First-principles data

When an O atom (bonded to 4 In; 3.28 Å from the defect) at an O vacancy holding one H (charge +1; as H on metal; the missing O was bonded to 2 In, 1 Ga and 1 Zn; nearest metals Ga at 1.7 Å, Zn at 2.0 Å, In at 2.6 Å, In at 2.9 Å and Ga at 3.2 Å) in low-density amorphous InGaZnO$_4$ (5.53 g/cm³) is calculated with LAK on r2SCAN geometries (remark: such values missed their lab check; a learned potential made the glass), the ¹⁷O C_Q is 2.51 MHz.